DFT results

Compound & Space group & System & Method & Remark & Result \\
\hline
KPdH & Cmcm & (100) surface, 8.2 Å film & vdW-DF2 & - & ionisation energy 3.6 eV \\
Ga₂BN₃ & Imm2 & neutral nitrogen monovacancy (V_N) (next to 1 B), 30-atom cell, from the pure elements & PET-OMat-S (machine-learned potential) & - & energy of formation 2.4 eV \\
SrNbIr₂Al & I4̄m2 & zirconium substituting for niobium (Zr_Nb), 1 in 5 & r2SCAN meta-GGA & - & substitution energy E_sub -0.7 eV \\
Cd7Se6Te & I-4m2 & Cl substituting for Se (site 2 of 3), 1 in 12 & DFT (PBEsol) & doubtful: the moment doesn't fit the electron count, so bands are partly filled on this k-mesh & M_tot per cell 0.554 μB; largest on-site spin moment 0.025 μB \\
KO₃I (010) surface & P2₁/m & 6.4 Å film & vdW-DF2 & doubtful: it includes the strain energy of another functional's geometry & surface formation energy 0.3 J m-2 \\
TaIrAl (101̄0) surface & P6̄2m & 19.3 Å film & PET-MAD-S 1.6 (machine-learned potential) & - & surface formation energy 2.6 J m-2 \\
CaRuBN (100) surface & P4/nmm & 3.6 Å film & HSEsol & - & DOS within ~0.2 eV of EF 0.522 states/eV per atom \\
Pb₂Ge₈Se₃STe₆ & Cm & - & r2SCAN meta-GGA & - & reciprocal of the direction-averaged inverse hole effective mass 0.301 mₑ; mixing energy relative to PbGe₄S₂Te₃ and PbGe₄Se₂Te₃ in the Cm structure 0.754 meV per atom \\
Ti2NbSn & Ama2 & neutral Sn-on-Ti antisite (site 2 of 2), 32-atom cell, from the pure elements & DFT (PBEsol) & - & energy of formation 0.4 eV \\
RhNiAl & Fmmm & - & N12 & doubtful: it relaxed to a cell whose proportions differ from the given one's by over 8% & V/N 14 Å^3/atom \\
RhAsP & P21/c & (001) surface, 11.0 Å film & DFT-LDA & - & work function φ 5.1 eV \\
MnCr₂O₈ & P3̄ & 2D sheet, 1 layer & HISS & - & calculated band gap Eg 3.5 eV \\
ZrWMo₂S₈ & P6̄m2 & rhenium substituting for molybdenum (Re_Mo), 1 in 6 & r²SCAN+rVV10 & - & substitution energy E_sub 1.7 eV \\
Ac2O3 & P-3m1 & N substituting for O (6-fold site), 1 in 27 & HSE06 hybrid DFT & - & lattice constant a 4.082 Å; cell length c 6.335 Å; average of the 6 shortest interatomic distances from the doping site 2.848 Å; atomic volume change ΔΩ/Ω0 0.478 % \\
KNa₂AsS₄ & I4̄2m & neutral arsenic monovacancy (V_As), 32-atom cell, from the pure elements & r²SCAN+D3(BJ)-ATM & - & energy of formation 5.4 eV \\
TaW₃Se₇Te & P3m1 & molybdenum substituting for tungsten (Mo_W) (site 1 of 3), 16.7% Mo & HSE06+D3(BJ) & - & spin polarization near the Fermi level -15.41 %; M_tot per cell 1.725 μB; largest on-site spin moment 0.435 μB \\
ZnHg₄Se₂Te₃ & Cm & - & MACE-MPA-0 (machine-learned potential) & - & isotropic aggregate VS 1.426 km s⁻¹; θD^el 148.5 K \\
Sc₃ZnAl₃Si₂ & P6̄2m & - & HSE06 hybrid DFT & - & DOS within ~0.4 eV of EF 0.360 states/eV per atom \\
Cu4Al & P-3m1 & - & r2SCAN meta-GGA & - & lattice constant a 2.623 Å; cell length c 20.39 Å; crystallographic density Dx 7.681 g/cm³; average nearest-neighbor distance ⟨dNN⟩ 2.536 Å; shortest nearest-neighbor distance 2.527 Å \\
La₂Pt₆PdB & R3̄m & barium substituting for lanthanum (Ba_La), 1 in 8 & r2SCAN meta-GGA & - & substitution energy E_sub 1.3 eV \\
Hf4TaSSe9 & P1 & neutral Se vacancy (site 5 of 9), 30-atom cell, from the pure elements & r2SCAN meta-GGA & doubtful: it includes the strain energy of another functional's geometry & energy of formation 3.2 eV \\
Li2MnSnSe4 & I-4 & neutral Sn vacancy, 32-atom cell, from the pure elements & HSE06 hybrid DFT & doubtful: it includes the strain energy of another functional's geometry & energy of formation 6.2 eV \\
barium yttrium oxide (BaY₂O₄) & Cmcm & chlorine substituting for oxygen (Cl_O) (next to 2 Y), 1 in 16 & r2SCAN meta-GGA & - & lattice constant a 3.418 Å; unit cell dimension b 11.36 Å; cell length c 11.77 Å; average of the 2 shortest interatomic distances from the doping site 2.631 Å; atomic volume change ΔΩ/Ω0 3.294 % \\
Ta₂Nb₉ & C2/m & - & DFT (PBEsol) & - & θD^el 249.3 K \\